Calculated properties

| compound | space group | system | theory | remark | result |
|---|---|---|---|---|---|
| cubic Rh | No. 225 | (111) cleavage with Mo replacing Rh atoms at the fracture plane, 4.0 Mo atoms/nm² (1 per 4 primitive in-plane cells), charge-neutral supercell, cleavage plane between atomic layers 2.19 Å apart, Mo in the crystal prior to cleavage | r²SCAN | r2SCAN probably overstates the clean faces' magnetism | net Bader charge of molybdenum 1.04 e; nearest Mo–Rh separation 2.674 Å; expansion perpendicular to the sheet 0.05 Å |
| rutile TiO2 supercell (8 formula units) containing 2 interstitial H plus 2 In substituting for Ti | - | lowest arrangement found, stress-free, space group Pm, the ideal rutile cell's axes a ≤ b, single domain at 0 K and fixed strain | PBEsol | the same calculation in r2SCAN+rVV10 missed its lab check; the cell is polar, so this may be a frozen ferroelectric's response; undoped rutile TiO2 comes out much too soft | average static dielectric constant 70.7; static ε_r (E ∥ a) 76.3; static κ along the b axis 79.6; static dielectric tensor component ε_cc 56.1 |
| amorphous ternary oxide containing indium and gallium in a mole ratio of 1 to 2 | - | Ga atom (bonded to 4 O at 1.82 to 1.93 Å), defect-free, melt-quenched sample 3 | LAK on r²SCAN geometries | such values missed their lab check; a learned potential made the glass | NQCC C_Q for Ga-71 -18.2 MHz |
| amorphous HfO2 with 6.7 OH groups per square nanometer | - | reaction O-H* + TaCl5 → O-TaCl4* + HCl (first ligand exchange), periodic surface cell, 1.19 nm² | ωB97M-V//r²SCAN+rVV10 | r2SCAN+rVV10 missed its lab check on barriers; a higher saddle may lie on the way; one patch of a glass that a learned potential made; the saddle covers only a later part of the step; the saddle may be that of another motion | ΔE‡ (largest minimum-to-saddle-point energy rise) 0.69 eV; saddle-point energy relative to the separated reactants -1.83 eV; energetic span of the reaction path, desorption included (largest rise from any state to a later one) 0.69 eV |
| isolated Mn adatom on strained Pt(111) (in-plane ε_xx = ε_yy = −3%) | - | - | r²SCAN+rVV10 | - | adatom–Pt bond length (shortest) at the lowest-barrier diffusion transition state 2.45 Å; transition-state height above the clean surface's topmost atom, for the lowest-barrier hop 1.99 Å; q_Bader at the saddle point of the easiest hop 0.96 e; unsigned Hirshfeld spin moment of the adatom in the transition state for the easiest hop 4.63 μ_B |
| bilayer of HfSSe (Se-Hf-S from the bottom) on ZrS2 in AbC CaB stacking | - | anion positions in capital letters, lowest plane first, strained to remove the lattice mismatch | rev-vdW-DF2 | not checked against measurements; sensitive to the choice of valence shells | bilayer energy minus that of the AbC AbC stacking sequence 80.79 meV per unit cell; interlayer spacing d (between the facing atomic planes) 3.543 Å |
| c-BN | - | antisite boron on the nitrogen sublattice, charge +3, spin 1/2, about C1 symmetry, nucleus: B with 3 N at 1.52 to 1.57 Å and 1 B at 1.74 Å, 1.74 Å from the atom with the most spin | HSE06 | this charge is never the stable one | boron-11 quadrupole coupling constant (QCC) 0.94 MHz; EFG asymmetry (V_xx − V_yy)/V_zz 0.34; site spin magnetisation (Voronoi-cell integration) 0.184 electrons; PAW-sphere s spin population of the atom 0.014 electrons; site-projected net spin of p character (PAW sphere) 0.127 electrons |
| gaseous ZrCl(OMe)3 | - | name: chlorotrimethoxozirconium | G0W0@ωB97X-D3(BJ)//ωB97X-D3(BJ) | not checked against measurements | binding energy of occupied level 13, counted from the highest, with levels of like energy grouped 37.7 eV |
| a free-standing (101) film of 6 cation layers cut from tetragonal (P42/nmc) ZrO2 | - | indexed on a 3.6 × 3.6 × 5.2 Å cell, with 2 H2O taken up on each face, doped with 1 La for Zr and 1 interstitial H per 45 Å² cell, dopants in the outermost cation layer | PBEsol on r²SCAN+rVV10 geometries | not checked against measurements; includes a lasting rearrangement of the host; sensitive to the arrangement of H | change in vacuum-level offset upon doping (face nearer the dopants minus far face) -0.47 eV |
| the gas-phase reaction Hf(N(CH3)2)3Cp + cyclo[CH2SiH2CH2SiH2] → Hf(CH2SiH2CH2SiH2(cyclo[CHCHCHCHCH]))(N(CH3)2)3 | - | second reactant: a molecular model of a carbosilane ring of two Si; surface modeled: a low-k organosilicate | transition-state theory with Eckart tunneling on PW6B95-D3(BJ)//ωB97X-D3(BJ) | not checked against measurements; another of the model's groups binds in the highest saddle, which may lie too low | log10 rate constant (cm3 molecule-1 s-1, 100 °C, high-P limit) -41.6; log10 rate constant (cm3 molecule-1 s-1, 200 °C, high-P limit) -36.1; log10 rate constant (cm3 molecule-1 s-1, 300 °C, high-P limit) -32.6; log10 rate constant (cm3 molecule-1 s-1, 400 °C, high-P limit) -30.0 |
| process H2O2 + Hf(OH)3(NHHfF3) → HfF3(OOH) + Hf(OH)3(NH2) in the aqueous phase | - | undissociated species, c = 1 mol/L, pure H2O as implicit solvent only | ωB97M-V/C-PCM//B3LYP-D4 | checked against only a few measurements | reaction Gibbs energy Δ_rG at 25 °C -59.2 kJ mol⁻¹ |
| near-interface V_Si for HfO2/SiO2 on Si0.5Ge0.5(001) with the in-plane lattice constant of Si | - | 7.4 Å into the Si0.5Ge0.5 from interface 1, the upper (001) face of Si0.5Ge0.5 against SiO2, at a site bonded to 4 Si, Fermi level at the VBM of Si0.5Ge0.5, against Si | HSE06 | one site in one model; the defect moves or rebonds away from this site; its rebonding leaves an atom further out short of a bond; not converged with the cell's size; not checked against measurements | defect formation energy in charge state +1 2.78 eV |
| antipolar orthorhombic (Pbca) Hf0.5Zr0.5O2 co-doped with 6.25 cat.% La and 6.25 cat.% Ta | - | polar-phase (001) in-plane lattice, ε_∥ = -2%, this phase in its lowest-energy epitaxial orientation, single quasirandom Hf14Zr14La2Ta2O64 supercell | r²SCAN+rVV10 | not checked against measurements | ΔE relative to the polar Pca2_1 film -45.3 meV per formula unit |
| amorphous ternary oxide containing indium and zinc in a mole ratio of 1 to 5 | - | Zn atom (bonded to 4 O; 3.99 Å from the defect) at an O vacancy holding one H (charge +1; as H on metal; the missing O was bonded to 4 Zn; nearest metals Zn at 1.9 Å, Zn at 2.0 Å, Zn at 2.1 Å, Zn at 3.1 Å and Zn at 3.1 Å) | HSE06 on r²SCAN geometries | such values missed their lab check; a learned potential made the glass | nuclear quadrupole coupling constant C_Q of ⁶⁷Zn -16.1 MHz |
| gaseous Al(OEt) | - | name: ethoxoaluminium | binary-encounter-Bethe (BEB) theory on G0W0 levels//ωB97X-D3(BJ) | not checked against measurements | total ionization cross section at an incident electron energy of 70 eV 11.1 Å²; total ionization cross section at an incident electron energy of 100 eV 10.6 Å²; total ionization cross section at an incident electron energy of 200 eV 8.26 Å²; total ionization cross section at an incident electron energy of 500 eV 4.79 Å²; total ionization cross section at an incident electron energy of 1000 eV 2.89 Å² |
| second transition state in the aqueous cleavage of the Si-N bond of SiF3-NHSiH3 (a cluster model of silicon nitride) by water | - | 2 further explicit waters, in pure water, associative path; at this point: Si-O forms | B3LYP-D4/C-PCM | - | Si-N bond distance (bond to the leaving group) 1.730 Å; magnitude of the imaginary vibrational frequency 56 1/cm; forming Si–O bond distance 2.624 Å; bond angle between the attacking and departing groups 83 ° |